First-principles data

gas-phase dissociative electron attachment e⁻ + Mo(MeCp)(CO)2(NO) → Mo(MeCp)(CO)(NO)⁻ + CO / PBE0-D3(BJ)//ωB97X-D3(BJ) (remark: not checked against measurements) / minimum energy thermochemically required for the reaction at 0 K: 0.84 eV